First-principles data

formula & space group & theory & remark & E$_{mix}$ (ref. MnPt$_{3}$O$_{6}$ and MnPd$_{3}$O$_{6}$, both Cmmm) [meV/atom] \\
\hline
manganese palladium platinum oxide (MnPd$_{2}$PtO$_{6}$) & Cmmm & HISS & doubtful: the cell and its end members may not have kept one structure & 67.61 \\